{"formula": "RbPb2PBr2", "sg": "P-6m2", "case": "+2% biaxial strain in the (0001) plane", "xc": "GW (G0W0@PBE)", "calculated band gap [eV]": 0.45}
{"formula": "MnFeCo3Pd3", "sg": "Pmmm", "case": "+4.5% shear strain between [100] and [001]", "xc": "PW91", "calculated band gap [eV]": 0.00}